Calculated properties

Hf-site Be in amorphous Hf41Si11N48 (site-averaged) was studied in r2SCAN meta-GGA (remark: not checked against measurements; a learned potential made the glass; some hops don't start from their lowest state; only 2 sites gave a value; sites were chosen for an easy hop of the host's atom), where its E_m (hop into adjacent Hf vacancy) equals 0.76 eV.